DFT results

Task: estimate the ωB97X-D3(BJ) result for the Cu(C₂H₅)(acac) + Al(C₂H₅)₂(acac) product channel of the gas-phase Cu(acac)2 + Al(C₂H₅)₃ reaction (acac: acetylacetonate).
Answer: transition-state entropy at 298 K and 1 bar (relative to the separated reactants, doublet path, step 2 of 2) -217.1 J/(mol K) and zero-point contribution to the transition-state enthalpy (relative to the separated reactants, doublet path, step 2 of 2) 8.9 kJ/mol

Q: What does ωB97X-D3(BJ) give for the gas-phase reaction Hf(CH3O)3Cp + SiH(OSiH3)3 → HfH(CH3O)2Cp + Si(OCH3)(OSiH3)3 (second reactant: a molecular model of a hydride; surface modeled: silica)?
A: The S(TS) − ΣS(isolated starting reactants) at 298 K and 1 bar for step 1 of 2 on the singlet path is -198.6 J/(mol K) and the ΔZPE‡ relative to separated reactants (singlet path, step 1 of 2) is 3.6 kJ/mol.

Task: estimate the ωB97X-D3(BJ) result for the homogeneous gas reaction in which ReF₆ and AlH(CH₃)₂ swap ligands to yield ReHF₅ and Al(CH₃)₂F.
Answer: transition-state entropy at 298 K and 1 bar (relative to the separated reactants, doublet path, step 1 of 2) -175.8 J/(mol K) and zero-point contribution to the transition-state enthalpy (relative to the separated reactants, doublet path, step 1 of 2) 9.1 kJ/mol

Task: estimate the ωB97X-D3(BJ) result for the homogeneous gas reaction in which ZrF₄ and BCl₃ swap ligands to yield ZrClF₃ and BCl₂F.
Answer: S(TS) − ΣS(isolated starting reactants) at 298 K and 1 bar for step 2 of 2 on the singlet path -155.9 J/(mol K) and ΔZPE‡ relative to separated reactants (singlet path, step 2 of 2) 2.8 kJ/mol